formula, symmetry, system, theory, formation energy [eV]
monoclinic Ca2PtRhO6, "C2/m, monoclinic", "neutral oxygen vacancy, O-rich", DFT (r2SCAN), 2.7
tetragonal MgZr3N4, "I4/mmm, tetragonal", "neutral nitrogen vacancy, N-rich", DFT (r2SCAN), 4.0
thortveitite-type Sc2Ge2O7, C2/m, "neutral O vacancy, O-rich", DFT (r2SCAN), 3.0
hexagonal YPd3Ga2, "P6/mmm, hexagonal", "neutral gallium vacancy, Ga-rich", DFT (r2SCAN), 1.3
monoclinic Na2Cu4S3, "C2/m, monoclinic", "neutral copper vacancy, Cu-rich", DFT (r2SCAN), -0.6
BiInS2, P21/m, "neutral Bi vacancy, Bi-rich", DFT (r2SCAN), 0.7
Cd3BeS4, I-42m, "neutral Cd vacancy, Cd-rich", r²SCAN+rVV10, 4.0
triclinic Sr4Hf3GeO12, "P-1, triclinic", "neutral hafnium vacancy, Hf-rich", DFT (r2SCAN), 15.2
orthorhombic InAsSe, "Pnma, orthorhombic", "neutral indium vacancy, In-rich", r²SCAN+rVV10, 2.6
tetragonal Ag6GeO4(SO4), "I4_1/amd, tetragonal", "neutral silver vacancy, Ag-rich", DFT (r2SCAN), 0.8
triclinic K2SnSe3, "P-1, triclinic", "neutral tin vacancy, Sn-rich", r²SCAN+rVV10, 2.5
monoclinic Ba2HgI6, "P2_1/c, monoclinic", "neutral iodine vacancy, I-rich", r²SCAN+rVV10, 1.9
Sr3MnN3, P63/m, "neutral N vacancy, N-rich", DFT (r2SCAN), 2.7
orthorhombic LiScSiO4, "Pnma, orthorhombic", "neutral oxygen vacancy, O-rich", DFT (r2SCAN), 6.0
Sr2NiWO6, I4/m, "neutral W vacancy, W-rich", r²SCAN+U, 14.0
TlAgCd2Se4, Cm, "neutral Se vacancy, Se-rich", DFT (r2SCAN), 0.9
tetragonal Hf3GeO8, "I-42m, tetragonal", "neutral hafnium vacancy, Hf-rich", DFT (r2SCAN), 16.2
hexagonal YAgSi, "P-62m, hexagonal", "neutral yttrium vacancy, Y-rich", DFT (r2SCAN), 4.1
hexagonal Ti2GeN, "P6_3/mmc, hexagonal", "neutral nitrogen vacancy, N-rich", DFT (r2SCAN), 4.2
monoclinic Tb2PtZn, "P2_1/m, monoclinic", "neutral zinc vacancy, Zn-rich", DFT (r2SCAN), 0.9
rhombohedral Bi3InTe6, "R3m, rhombohedral", "neutral tellurium vacancy, Te-rich", r²SCAN+rVV10, 1.4
tetragonal LaAuBi2, "P4/nmm, tetragonal", "neutral lanthanum vacancy, La-rich", r²SCAN+rVV10, 4.1
monoclinic Ag2Ga2SeS3, "C2, monoclinic", "neutral silver vacancy, Ag-rich", DFT (r2SCAN), 0.9
orthorhombic AgPTe, "Pnma, orthorhombic", "neutral silver vacancy, Ag-rich", DFT (r2SCAN), 0.2